First-principles data

crystal; case; method; remark; free-electron-to-donor ratio n/N_D
InN (space group P6_3mc) doped with 8.9×10²⁰ cm⁻³ of Se replacing 2.78% of the N atoms; periodic charge-neutral doping, pristine r2SCAN lattice constants, SOC not included; LAK on r²SCAN geometries; not checked against measurements; 1
wurtzite CdS (P63mc) with In on 2.78% of the Cd sites (5.5×10²⁰ cm⁻³); periodic array of neutral dopants, at the undoped r2SCAN+rVV10 lattice, no spin-orbit coupling; LAK on r²SCAN geometries; not checked against measurements; 1
wz-CdS (P6_3mc) with 2.78% Al substitution on the Cd sublattice, 5.5×10²⁰ cm⁻³; periodically arranged neutral impurities, cell dimensions from r2SCAN+rVV10 for the undoped crystal, no spin-orbit interaction; TASK on r²SCAN geometries; not checked against measurements; 1
α-Ga₂O₃:Hf (R-3c) with 1.56% of Ga replaced by Hf (6.5 × 10^20 cm^-3); periodic charge-neutral doping, pristine r2SCAN lattice constants, SOC not included; LAK on r²SCAN geometries; not checked against measurements; 1